Calculated properties

Task: estimate the GGA-PBEsol result for Ni4 Rh1 [I4/mmm, No. 139].
Answer: density of states within about 0.2 eV of the Fermi energy 1.670 states/eV per atom, spin polarization near E$_F$ -51.60 % and maximum spin magnetic moment on a single atom 0.678 Bohr magnetons

Task: estimate the HSE result for a Cu2 Mg1(10$\bar{1}$0) slab [P6$_3$/mmc, No. 194] (film 12.8 angstroms in thickness).
Answer: density of states within about 0.2 eV of the Fermi energy 0.283 states/eV per atom